wurtzite AlN [P63mc], interstitial Ni, charge +1, 1 unpaired electron, no free-carrier scattering, 1e20 defects/cm³, 300 K, relaxation-time approximation
functional: PBEsol (partly with r²SCAN force constants) + T-matrix and Boltzmann transport
remark: the same calculation in r2SCAN missed its lab check on dopants that give free carriers; the defect's scattering is probably a little low; leaves out scattering by the defect's spin or reorientation; sensitive to a small gap between the defect's levels
frequency up to which the spectral thermal conductivity integrates to 50% of κ_lat: 6.1 THz
MFP below which phonons contribute 50% of the lattice thermal conductivity: 66 nm

amorphous HfF4, reaction Hf* + 4 F* + 4 H2(g) → Hf vacancy + HfH4(g) + 4 HF(g) at a top Hf atom (originally bonded to 6 F), 1.39 nm² cell
functional: ωB97M-V//r²SCAN+rVV10
remark: r2SCAN+rVV10 missed its lab check on which materials etch; one site of one small amorphous model
energy change of the overall reaction per etched atom: 12.07 eV

4H-SiC, F_{C}–V_{C} complex, both defects at cubic (k) sites of the C sublattice, net magnetic moment 1 μB when the charge is 0 and 0 μB when it is -1
functional: HISS
remark: other motions may carry the capture; the carrier changes its orbital on the way; one vibration describes it poorly; such barriers missed their lab check, and real ones can be far lower
ΔEb for e⁻ capture (Marcus), initial charge state 0: 0.03 eV

(0001) surface of α-quartz SiO2 bearing 9.7 geminal silanols per nm², band of the O-H stretch of hydrogen-bonded OH bonded to Hf and Si (one mode per cell) at the reacting site after the step O-H* + HfCl4 → O-HfCl3* + HCl, cell covering 1.4 square nanometres
functional: DFT-PBEsol
remark: the product may have lower forms
⟨d⟩ of the stretching bonds: 1.011 angstrom

pristine aluminum (111) substrate, Hf atom (bonded to 3 N and 5 C) of intact adsorbed HfCp(NMe2)3, coverage = 0.91/nm2
functional: PBEsol ΔSCF on r²SCAN+rVV10 geometries
remark: not checked against measurements; the hole is probably overscreened in this small cell; a charge-transfer final state, so the main line may lie higher; less sure for a transition metal in a compound
core-level Hf 4f7/2 binding-energy shift (relative to Hf bonded to 3 N and 5 C in gaseous HfCp(NMe2)3, after adding the adsorbate-free surface's work function): 0.13 eV

binding of C10H12N2O8⁴⁻ to [Ba(H2O)9]²⁺ in water to give [Ba(C10H12N2O8)(H2O)2]²⁻ and 7 H2O, ligand, in any protonation state: ethylenediaminetetraacetate
functional: PBE0-D3(BJ)/SMD//B3LYP-D4 with no outer waters
remark: the same calculation in ωB97M-V/SMD missed its lab check; the method's mean absolute error on like measurements is 10.0 log units
common logarithm of the equilibrium binding constant at 25 °C: 26.0

reaction Hf(CH3)2Cp2* → Hf(CH3)2(Cp)* + (Cp)* on Hf/N-terminated HfN(100)
functional: harmonic transition-state theory on rev-vdW-DF2
remark: this method missed its lab check on barriers; the saddle is mainly another motion than the bond's breaking
log10 kb (s⁻¹ per site, unit coverages) at 300 °C: -12.0
log10 of the reactive uptake coefficient per gas-surface collision at T = 300 °C: -4.4

single germanium vacancy near the boundary between SiO2 and (001) Si0.5Ge0.5 pseudomorphically strained to silicon, 6.4 angstroms inside the Si0.5Ge0.5 from interface 1, at a site with 2 Ge and 2 Si bonds
functional: DFT-HSE06
remark: one site in one model
total spin magnetization in charge state -1: 1 Bohr magnetons
shortest Si–Ge separation across the vacancy, charge state -1: 2.95 angstrom
Hirshfeld spin moment of the Si atom carrying the most spin, charge state -1: 0.22 Bohr magnetons

Ag [Fm-3m, #225], Os_{Ag}
functional: DFT-r2SCAN
Os Bader charge: -0.18 e
magnetic moment on the Os atom: 0.87 Bohr magnetons
Ω_rel: -4.4 Å³
nearest Os–Ag separation: 2.87 angstrom

Si(001)-(2×1):H surface (termination intact outside the sites involved), band of the umbrella of GeH3 bonded to Ge (one mode per cell) at the reacting site after the step Ge2H6(g) → Ge2H5* + H* (at the two atoms of one dimer (bare Ge and bare Ge)), cell covering 2.4 square nanometres
functional: r²SCAN+rVV10
remark: not checked against measurements; the product may have lower forms
surface-normal component of the infrared intensity per cell: 1.9 km/mol

non-crystalline In2O3, O atom (neighbours In at 2.10 Å (which has 6 O), In at 2.11 Å (6 O), In at 2.23 Å (6 O), In at 2.32 Å (6 O)), defect-free, melt-quenched sample 5, broadened by 1 eV, energy scale aligned to the experimental peak of ZnO
functional: r²SCAN with half a core hole
remark: such values missed their lab check; a learned potential made the glass
oxygen K-edge XAS onset (0.25 Mb cross-section threshold): 531.26 eV
intensity-weighted mean energy of the O K-edge absorption (528–548 eV): 538.50 eV
E_peak (O K-edge XAS, peak 1 of 2): 533.5 eV
O K-edge absorption peak energy (2nd of 2 peaks): 539.0 eV

ligand dissociation step Ni(cyclo[C(CHCH3)CHCHCHCH])(ad) → cyclo[C(CHCH3)CHCHCHCH](ad) + Ni(ad) on the Al-terminated (100) facet of NiAl
functional: RPBE//rev-vdW-DF2
remark: this method puts whole depositions too far uphill
reaction energy at infinite separation of the adsorbed species: -0.19 eV

glassy Y2O3, one He atom, at one cell's bottleneck, in a ring of 3 Y and 3 O atoms, centred 1.93 Å from the nearest atom of the undisturbed glass, closest contact He to O 2.12 Å, at the transition state
functional: r²SCAN+rVV10
remark: a learned potential made the glass
harmonic vibrational frequency of the guest's highest mode with the glass atoms frozen: 770 cm⁻¹
2nd largest harmonic wavenumber of the guest species with the host immobilized: 610 cm⁻¹

adsorbed Si2H6 on Si-terminated TaSi2(10-12) carrying 9.2 pre-adsorbed Cl per nm², 1.53 nm² of surface per periodic cell
functional: RPBE//rev-vdW-DF2
remark: the same calculation in rev-vdW-DF2 missed its lab check on clean surfaces; the surface itself rearranges; the layer rearranges into a lower form than its reference; it may split as it lands; may include a further rebuilding of the surface; the layer is metastable
binding energy to the surface (negative if bound): 0.18 eV

o-HfO2 [Pca21, #29], C_{O}–Sc_{Hf} complex, charge 0, spin 1/2, on the O site with 3 Hf at a mean 2.10 Å, about C1 symmetry, nucleus: O with 3 Hf at 2.04 to 2.12 Å, 2.65 Å from the atom with the most spin
functional: DFT-HSE06
remark: this charge is never the stable one; the electron may be partly the host's own
¹⁷O A-tensor eigenvalue of smallest magnitude: -6.35 MHz
intermediate-magnitude principal value of the ¹⁷O hyperfine tensor: -6.56 MHz
¹⁷O A-tensor eigenvalue of largest magnitude: -18.8 MHz
core-polarization contribution to the ¹⁷O isotropic hyperfine coupling constant: 2.85 MHz

amorphous Ga-Zn oxide (Ga:Zn = 1:5), Zn atom (neighbours O at 1.87, 1.90 and 2.17 Å; H at 1.62 Å; nearest metal Zn at 2.95 Å; 1.62 Å from the defect) at an O vacancy holding one H (charge +1; as H on metal; the missing O was bonded to 1 Ga and 2 Zn; nearest metals Zn at 1.7 Å, Zn at 1.8 Å, Ga at 2.9 Å, Zn at 3.0 Å and Zn at 3.5 Å)
functional: HSE06 ΔSCF on r²SCAN geometries
remark: not checked against measurements; a learned potential made the glass; without the cell's charged background, about 0.2 eV higher per unit of positive charge
Zn 2p binding energy relative to the average for zinc in the defect-free film: -0.10 eV

bare Ge(100) slab with p(2×2) dimer buckling, C atom (in C6H18HfN3; bonded to 3 H and N; C-N 1.46 Å; one of 4 alike) of the adsorbed product of the step Hf(NMe2)3* → Hf(NMe2)2* + NMe2* (earlier: Hf(NMe2)4 dissociates at its bond to NMe2), coverage = 0.78/nm2
functional: HSE06 ΔSCF on r²SCAN+rVV10 geometries
remark: not checked against measurements; the product may have lower forms
C 1s CLS referenced to C bonded to 3 H and N in free Hf(NMe2)4, average of 8 like atoms: 0.37 eV

defect complex V_O + 2 H near the heterointerface of an amorphous HfO2 film on amorphous SiO2, in the amorphous SiO2, 5.5 Å away from interface 1
functional: DFT-HSE06
remark: one site in one model
total spin magnetization in charge state 0: 0.00 Bohr magnetons

pristine Ru(0001) slab, band of the antisymmetric C-H stretch of CH3 bonded to C (6 modes per cell) at the reacting site after the step SiH3(NiPr2) → SiH3* + NiPr2*, cell covering 1.0 square nanometres
functional: r²SCAN+rVV10
remark: such values missed their lab check in r2SCAN+rVV10; the product may have lower forms
ω_harm (intensity-weighted mean): 3114 cm⁻¹
anharmonic vibrational frequency in the Morse approximation: 2985 cm⁻¹
harmonic vibrational frequency upon H-to-D isotopic substitution: 2305 cm⁻¹

RhSi [Pnma], W on Rh's site
functional: optB86b-vdW on r²SCAN geometries
remark: not checked against measurements
defect formation energy of dissolved W, chemical potentials fixed by bulk W and bulk Rh: 2.36 eV

elementary step cyclo[C(CH3)N(CH3)SiHN(CH3)]* → SiHN(C(CH3)(NCH3))(CH3)* on the Co(0001) surface
functional: harmonic transition-state theory on optB88-vdW//rev-vdW-DF2
remark: the same calculation in rev-vdW-DF2 missed its lab check on barriers; DFT didn't follow the whole path
log10 of the forward rate constant in s⁻¹ at 200 °C: 10.1
log10 of the forward rate constant in s⁻¹ at 300 °C: 10.6
log10 of the forward rate constant in s⁻¹ at 400 °C: 11.0
log10(k_−1/s⁻¹), reverse step, T = 300 °C: 9.4

a-InGaZnO (In:Ga:Zn = 1:1:4), O atom (bonded to 1 In and 3 Zn; 3.04 Å from the defect) at an O vacancy with one H 2.9 Å away (charge -1; as H on metal; the missing O was bonded to 4 Zn; the metals nearest to the vacant site are Zn at 1.1 Å, Zn at 1.6 Å, Zn at 2.2 Å, Zn at 3.2 Å and Zn at 3.3 Å)
functional: DFT-r2SCAN
remark: such values missed their lab check; a learned potential made the glass; metals trap two of the electrons, and in HSE06 such forms are almost never as stable as charge +1; includes a lasting rearrangement of the glass
¹⁷O quadrupolar coupling constant C_Q: 2.63 MHz
quadrupolar asymmetry parameter ηQ: 0.87

amorphous In-Ga-O with In:Ga = 2:1, O atom (bonded to 1 In and 2 Ga; 3.04 Å from the defect) at an O vacancy holding one H (charge +1; as H on metal; the missing O was bonded to 2 In and 1 Ga; nearest metals Ga at 2.0 Å, In at 2.1 Å, In at 2.2 Å, In at 3.4 Å and In at 3.6 Å)
functional: LAK on r²SCAN geometries
remark: such values missed their lab check; a learned potential made the glass; includes a lasting rearrangement of the glass
¹⁷O quadrupolar coupling constant C_Q: 5.72 MHz

anatase TiO2 [I41/amd, #141], N_{O}, N↑ − N↓ equivalent to 0 μB at q = +7 and 1 μB at q = +6
functional: DD-r²SCAN
remark: it has rearranged away from the named sites; the same atoms are lower as another defect; one charge is never the lowest (negative U); an unsure charge correction
mass-weighted atomic displacement between the relaxed +7 and +6 charge states: 4.48 amu^½ Å
largest shift in atomic position between the relaxed +7 and +6 charge states: 0.63 angstrom

β-phase Si3N4 (0001) surface functionalized with NH2 at 6.0 groups/nm² and NH at 6.0 groups/nm², etch step (*N)SiF3 + SF4(g) → *N(SF3) + SiF4(g) (SF4 breaking the last Si-N back bond; once the site has reacted with 2 HF; the site also has a dative bond), computational cell spanning 1.50 nm² in the surface plane
functional: RPBE//r²SCAN+rVV10
remark: not checked against measurements; a better way to the gas may need less; other bonds change too; the reference surface relaxed to a lower form
desorption energy E_des of the volatile product: -0.28 eV

amorphous In-Ga-Zn oxide (In:Ga:Zn = 2:3:1), O atom (bonded to 2 In and 1 Ga; 3.28 Å from the defect) at interstitial H (charge -1; as a hydroxyl; nearest metals Zn at 2.3 Å, Ga at 2.5 Å, In at 2.7 Å, In at 3.0 Å and Ga at 3.1 Å)
functional: HSE06 on r²SCAN geometries
remark: such values missed their lab check; a learned potential made the glass; it may ionize in a larger cell; metals trap two of the electrons, and in HSE06 such forms are almost never as stable as charge +1; includes a lasting rearrangement of the glass
¹⁷O quadrupolar coupling constant C_Q: 5.42 MHz

nitrided SiO2 on Si(001), O atom (bonded to 2 Si at 1.61 to 1.63 Å with an angle of 142°; 2.1 Å from the defect's centre; 5.5 Å into the amorphous SiO2 from the other interface) at a Si dangling bond (backed by three O) with added Cl (charge 0; 5.7 Å into the amorphous SiO2 from the interface) in a stack
functional: PBEsol ΔSCF on HSE06 geometries
remark: atoms' shifts narrowly missed their lab check; one small model of the interface
EB(O 1s, with defect) − EB(O 1s, same atom without defect): 0.28 eV
O 1s chemical shift due to initial-state effects, relative to the same atom in the defect-free system: 0.31 eV
final-state component of the O 1s CLS vs. the same atom in the defect-free cell: -0.03 eV

Co on Mo's site beside a vacancy of Se in free-standing monolayer 2H-MoSe2
functional: DFT-HSE06
remark: the spin is unsure; may be a broken-symmetry spin state; such sites, shapes and spins missed their lab check
total spin magnetization for charge state -1: 0.0 Bohr magnetons

freestanding (011)-oriented ZrO2 thin film 6 cation layers thick, cut from the ferroelectric orthorhombic Pca2_1 phase, polar axis ∥ c, adsorbate-free
functional: r²SCAN+rVV10
remark: not checked against measurements; it may have no barrier to the lower form; only metastable; the k-mesh can miss a band edge
ionization potential of the positively poled surface: 5.21 eV
ionisation energy at the polarisation's negative face: 6.28 eV
electron affinity (positive polarization face): 1.75 eV
electron affinity χ of the negatively poled surface: 2.81 eV
calculated electronic band gap (counting any surface states): 3.46 eV

rhombohedral TiBaO3, Pd_{Ti}
functional: DD-RSH-CAM
remark: less sure for a partly filled d or f shell
E(-2/0) - E_VBM: 2.02 eV
E_CBM - E(-2/0): 3.17 eV

missing Si atom close to the Si4O5N2/Si(001) heterointerface, site bonded to 1 O + 3 Si, 1.0 Å into Si from interface 1
functional: DFT-r2SCAN
remark: one site in one model; a nearby site is lower; a lower state of another sort isn't counted; not converged with the cell's size; the same calculation in HSE06 missed its lab check
Hubbard U of the defect level, U_eff, with q = -1 as the middle charge state: 0.12 eV

amorphous In-Zn-O with In:Zn = 1:3, O atom (neighbours Zn at 1.97 Å (which has 4 O), Zn at 2.00 Å (4 O), Zn at 2.03 Å (4 O), Zn at 2.15 Å (4 O); 2.53 Å from the defect) at an O vacancy (charge +2; the missing O was bonded to 4 Zn; nearest metals Zn at 2.2 Å, Zn at 2.4 Å, Zn at 2.5 Å, Zn at 2.8 Å and Zn at 3.5 Å), 1 eV broadening, energies calibrated against the measured ZnO peak
functional: r²SCAN with half a core hole
remark: not checked against measurements; a learned potential made the glass
oxygen K-edge photoabsorption cross section at peak 1 of 2: 1.29 Mb
O K-edge absorption cross section at the 2nd of 2 peaks: 0.56 Mb